{"compound": "Mo3S5Te", "system": "Se substituting for S (site 3 of 5) in a sheet, 1 in 15", "method": "HSE06 hybrid DFT", "remark": "doubtful", "ionization potential [eV]": 5.65}